DFT results

1. wurtzite aluminium nitride [P6_3mc], nearest-neighbor Ge_Al–Mg_Al pair, lowest-energy structure taken separately for each charge: HSEsol (remark: the pair may not be bound; not checked against measurements) E(0/2-) - E_VBM 5.23 eV, pressure derivative of the (0/-2) level position above the valence-band maximum 28 meV/GPa, pressure coefficient of the (0/-2) transition level relative to the conduction band, as depth below the CBM 14 meV/GPa